{"compound": "Cu1 Pd9 Ta2", "space_group": "P4/mmm, No. 123", "method": "DFT-r2SCAN", "field gradient Vzz (Ta) [×10²¹ V/m²]": -1.31, "field gradient's asymmetry (Ta)": 0.00, "quadrupole coupling size (Ta) [MHz]": 100, "highest NQR line (Ta) [MHz]": 21.5, "field gradient Vzz (Cu) [×10²¹ V/m²]": 0.61, "field gradient's asymmetry (Cu)": 0.00}
{"compound": "Br6 Cs1 Np1 V1", "space_group": "P312, No. 149", "method": "r2SCAN+U", "field gradient Vzz (Cs) [×10²¹ V/m²]": -5.19, "field gradient's asymmetry (Cs)": 0.00, "quadrupole coupling size (Cs) [MHz]": 0.430, "highest NQR line (Cs) [MHz]": 0.092, "field gradient Vzz (V) [×10²¹ V/m²]": -0.33, "field gradient's asymmetry (V)": 0.00}
{"compound": "Cu1 Na4 O8 Pd3", "space_group": "C2/m, No. 12", "method": "r2SCAN+U", "field gradient Vzz (Cu) [×10²¹ V/m²]": -7.38, "field gradient's asymmetry (Cu)": 0.24, "quadrupole coupling size (Cu) [MHz]": 39.3, "highest NQR line (Cu) [MHz]": 19.8}
{"compound": "Ir3 Sb4 U3", "space_group": "I-43d, No. 220", "method": "DFT-r2SCAN", "field gradient Vzz (Sb) [×10²¹ V/m²]": -7.20, "field gradient's asymmetry (Sb)": 0.13, "quadrupole coupling size (Sb) [MHz]": 94.6, "highest NQR line (Sb) [MHz]": 28.3}